First-principles data

brownmillerite In2O5Sr2, biaxially strained by -2.4% in the (100) plane by PBEsol (remark: without LO-TO splitting) -> top zone-centre optical mode 730 cm^-1
AlBi2Ga2P in I-4m2, tetragonal by PBEsol (remark: without LO-TO splitting) -> top zone-centre optical mode 323 cm^-1
AsCu2PPt2S4 in Cm, monoclinic, at p = 12 GPa by PBEsol (remark: without LO-TO splitting) -> top zone-centre optical mode 477 cm^-1
Al6As2P3Sb in P3m1, trigonal by r2SCAN (remark: without LO-TO splitting) -> top zone-centre optical mode 462 cm^-1